Calculated properties

A Ga atom (neighbours O at 1.82, 1.88 and 1.88 Å; nearest metal Zn at 2.84 Å; 1.64 Å from the defect) with the most spin in its sphere at an O vacancy (charge +1; the missing O was bonded to 1 Ga and 3 Zn; nearest metals Ga at 1.6 Å, Zn at 2.0 Å, Zn at 2.7 Å, Zn at 2.8 Å and Ga at 3.6 Å) in InGaZnO4 (amorphous) was studied in r2SCAN (remark: not checked against measurements; a learned potential made the glass; this method's Ga and In couplings were 30 to 70% too small in two measured radicals; the isotropic part lacks core polarization; this form is never the stable one in HSE06), where its ⁶⁹Ga isotropic hyperfine coupling constant equals 1940 MHz, its ⁶⁹Ga principal hyperfine coupling (smallest in magnitude) equals 1859 MHz, its principal ⁶⁹Ga hyperfine coupling constant of intermediate magnitude equals 1861 MHz and its largest-magnitude ⁶⁹Ga A-tensor principal component equals 2100 MHz. Within HSE06 on r2SCAN geometries, a Ga atom (neighbours O at 1.82, 1.87, 1.90 and 1.93 Å; nearest metal Zn at 3.20 Å; 2.46 Å from the defect) at interstitial H (charge 0; as H on metal; nearest metals Zn at 1.8 Å, Ga at 2.5 Å, Ga at 2.9 Å, Ga at 3.0 Å and Ga at 3.1 Å) in In-Ga-Zn oxide (amorphous, 1:2:1 metal atomic ratio) (remark: a learned potential made the glass; this method's Ga and In couplings were 30 to 70% too small in two measured radicals; the isotropic part lacks core polarization; this form is never the stable one in HSE06) is found to have a ⁶⁹Ga isotropic hyperfine coupling constant of -48.9 MHz, a ⁶⁹Ga principal hyperfine coupling (smallest in magnitude) of -48.4 MHz, a principal ⁶⁹Ga hyperfine coupling constant of intermediate magnitude of -49.1 MHz and a largest-magnitude ⁶⁹Ga A-tensor principal component of -49.2 MHz. A Ga atom (neighbours O at 1.81, 1.86 and 1.87 Å; H at 1.65 Å; nearest metal Ga at 2.72 Å; 1.65 Å from the defect) at an O vacancy holding one H (charge 0; as H on metal; the missing O was bonded to 2 Ga and 1 Zn; nearest metals Ga at 1.8 Å, Zn at 2.0 Å, Ga at 2.2 Å, Ga at 2.6 Å and Ga at 2.8 Å) in amorphous Ga-Zn oxide (Ga:Zn = 5:1) was studied in r2SCAN (remark: not checked against measurements; a learned potential made the glass; this method's Ga and In couplings were 30 to 70% too small in two measured radicals; the isotropic part lacks core polarization; this form is never the stable one in HSE06), where its ⁶⁹Ga isotropic hyperfine coupling constant equals 59.9 MHz, its ⁶⁹Ga principal hyperfine coupling (smallest in magnitude) equals 46.1 MHz, its principal ⁶⁹Ga hyperfine coupling constant of intermediate magnitude equals 47.3 MHz and its largest-magnitude ⁶⁹Ga A-tensor principal component equals 86.3 MHz. A Ga atom (neighbours O at 1.79, 1.83 and 1.86 Å; nearest metal Zn at 2.69 Å; 1.68 Å from the defect) with the most spin in its sphere at an O vacancy (charge +1; the missing O was bonded to 2 Ga and 1 Zn; nearest metals Ga at 1.7 Å, Ga at 1.9 Å, Zn at 2.6 Å, Zn at 2.8 Å and Ga at 3.3 Å) in a-GaZnO (Ga:Zn = 1:1) was studied in r2SCAN (remark: not checked against measurements; a learned potential made the glass; it may ionize in a larger cell; this method's Ga and In couplings were 30 to 70% too small in two measured radicals; the isotropic part lacks core polarization; this form is never the stable one in HSE06), where its ⁶⁹Ga isotropic hyperfine coupling constant equals 1411 MHz, its ⁶⁹Ga principal hyperfine coupling (smallest in magnitude) equals 1354 MHz, its principal ⁶⁹Ga hyperfine coupling constant of intermediate magnitude equals 1357 MHz and its largest-magnitude ⁶⁹Ga A-tensor principal component equals 1522 MHz. Within HSE06 on r2SCAN geometries, a Ga atom (neighbours O at 1.78, 1.81 and 1.83 Å; nearest metal Zn at 3.01 Å; 1.86 Å from the defect) at an O vacancy (charge +1; the missing O was bonded to 3 Ga; nearest metals Ga at 1.6 Å, Ga at 1.9 Å, Ga at 2.2 Å, Zn at 3.4 Å and Ga at 3.5 Å) in a-GaZnO (Ga:Zn = 2:1) (remark: not checked against measurements; a learned potential made the glass; this method's Ga and In couplings were 30 to 70% too small in two measured radicals; the isotropic part lacks core polarization; this form is never the stable one in HSE06) is found to have a ⁶⁹Ga isotropic hyperfine coupling constant of 236 MHz, a ⁶⁹Ga principal hyperfine coupling (smallest in magnitude) of 206 MHz, a principal ⁶⁹Ga hyperfine coupling constant of intermediate magnitude of 207 MHz and a largest-magnitude ⁶⁹Ga A-tensor principal component of 297 MHz. Within LAK on r2SCAN geometries, a Ga atom (neighbours O at 1.88, 1.88, 1.96 and 2.00 Å; nearest metal In at 3.00 Å; 2.04 Å from the defect) at an O vacancy (charge +1; the missing O was bonded to 1 In and 2 Ga; nearest metals In at 2.0 Å, Ga at 2.0 Å, Ga at 3.1 Å, Ga at 3.1 Å and Ga at 3.5 Å) in amorphous In-Ga oxide (In:Ga = 1:5) (remark: not checked against measurements; a learned potential made the glass; the isotropic part lacks core polarization; this form is never the stable one in HSE06) is found to have a ⁶⁹Ga isotropic hyperfine coupling constant of 994 MHz, a ⁶⁹Ga principal hyperfine coupling (smallest in magnitude) of 951 MHz, a principal ⁶⁹Ga hyperfine coupling constant of intermediate magnitude of 952 MHz and a largest-magnitude ⁶⁹Ga A-tensor principal component of 1079 MHz. Within LAK on r2SCAN geometries, a Ga atom (neighbours O at 1.87, 1.92, 1.92 and 1.92 Å; nearest metal Ga at 2.77 Å; 1.81 Å from the defect) at an O vacancy (charge +1; the missing O was bonded to 3 Ga; nearest metals Ga at 1.5 Å, Ga at 1.8 Å, Ga at 2.3 Å, Ga at 3.2 Å and Ga at 3.3 Å) in Ga2O3 (amorphous) (remark: not checked against measurements; a learned potential made the glass; the isotropic part lacks core polarization; this form is never the stable one in HSE06) is found to have a ⁶⁹Ga isotropic hyperfine coupling constant of 722 MHz, a ⁶⁹Ga principal hyperfine coupling (smallest in magnitude) of 668 MHz, a principal ⁶⁹Ga hyperfine coupling constant of intermediate magnitude of 672 MHz and a largest-magnitude ⁶⁹Ga A-tensor principal component of 825 MHz. A Ga atom (neighbours O at 1.83, 1.87 and 1.87 Å; nearest metal Ga at 2.88 Å; 1.87 Å from the defect) with the most spin in its sphere at an O vacancy holding one H (charge 0; as H on metal; the missing O was bonded to 1 In and 2 Ga; nearest metals Ga at 1.6 Å, Ga at 1.9 Å, In at 2.5 Å, Zn at 3.3 Å and In at 3.5 Å) in In-Ga-Zn oxide (amorphous, 1:3:2 metal atomic ratio) was studied in LAK on r2SCAN geometries (remark: not checked against measurements; a learned potential made the glass; it may ionize in a larger cell; the isotropic part lacks core polarization; this form is never the stable one in HSE06), where its ⁶⁹Ga isotropic hyperfine coupling constant equals 2667 MHz, its ⁶⁹Ga principal hyperfine coupling (smallest in magnitude) equals 2591 MHz, its principal ⁶⁹Ga hyperfine coupling constant of intermediate magnitude equals 2592 MHz and its largest-magnitude ⁶⁹Ga A-tensor principal component equals 2818 MHz. A Ga atom (neighbours O at 1.84, 1.86, 1.86 and 1.87 Å; nearest metal Ga at 3.06 Å; 4.41 Å from the defect) at an O vacancy (charge +1; the missing O was bonded to 1 In and 2 Ga; nearest metals In at 1.6 Å, Ga at 2.6 Å, Ga at 3.1 Å, Zn at 3.3 Å and Ga at 3.4 Å) in In-Ga-Zn oxide (amorphous, 1:4:1 metal atomic ratio) was studied in HSE06 on r2SCAN geometries (remark: not checked against measurements; a learned potential made the glass; this method's Ga and In couplings were 30 to 70% too small in two measured radicals; the isotropic part lacks core polarization; this form is never the stable one in HSE06), where its ⁶⁹Ga isotropic hyperfine coupling constant equals 45.2 MHz, its ⁶⁹Ga principal hyperfine coupling (smallest in magnitude) equals 43.6 MHz, its principal ⁶⁹Ga hyperfine coupling constant of intermediate magnitude equals 43.9 MHz and its largest-magnitude ⁶⁹Ga A-tensor principal component equals 48.2 MHz. Within r2SCAN, the metal with the most spin at an O vacancy (charge +1) in amorphous In-Ga-Zn oxide (In:Ga:Zn = 3:2:1) (remark: not checked against measurements; a learned potential made the glass; this method's Ga and In couplings were 30 to 70% too small in two measured radicals; the isotropic part lacks core polarization; such forms are almost never the stable ones; some sites may ionize in a larger cell) is found to have an isotropic ⁶⁹Ga hyperfine coupling (mean over 9 sites where that is Ga) of 1677 MHz, an isotropic ⁶⁹Ga hyperfine coupling (lowest of 9 sites where that is Ga) of 743 MHz, an isotropic ⁶⁹Ga hyperfine coupling (highest of 9 sites where that is Ga) of 3140 MHz and a scatter (1σ) of the isotropic ⁶⁹Ga hyperfine coupling (over 9 sites where that is Ga) of 779 MHz. Within HSE06 on r2SCAN geometries, a Ga atom (neighbours O at 1.84, 1.87, 1.88 and 1.89 Å; nearest metal In at 2.95 Å; 4.27 Å from the defect) at an O vacancy (charge +1; the missing O was bonded to 1 In and 2 Ga; nearest metals Ga at 1.5 Å, Ga at 1.9 Å, In at 2.4 Å, Ga at 3.5 Å and Ga at 3.5 Å) in a-InGaO (In:Ga = 1:2) (remark: not checked against measurements; a learned potential made the glass; this method's Ga and In couplings were 30 to 70% too small in two measured radicals; the isotropic part lacks core polarization; this form is never the stable one in HSE06) is found to have a ⁶⁹Ga isotropic hyperfine coupling constant of 119 MHz, a ⁶⁹Ga principal hyperfine coupling (smallest in magnitude) of 114 MHz, a principal ⁶⁹Ga hyperfine coupling constant of intermediate magnitude of 114 MHz and a largest-magnitude ⁶⁹Ga A-tensor principal component of 129 MHz.